First-principles data

Task: estimate the r2SCAN result for an O atom (bonded to 2 In and 1 Ga; 3.97 Å from the defect) at interstitial H (charge -1; as a hydroxyl; nearest metals Zn at 2.4 Å, In at 2.7 Å, Ga at 3.0 Å, Zn at 3.4 Å and Zn at 4.0 Å) in amorphous InGaZnO4 of low density (4.75 g/cm³) (remark: such values missed their lab check; a learned potential made the glass; metals trap two of the electrons, and in HSE06 such forms are almost never as stable as charge +1; includes a lasting rearrangement of the glass).
Answer: quadrupole coupling C_Q of ¹⁷O 3.89 MHz and field-gradient asymmetry η 0.35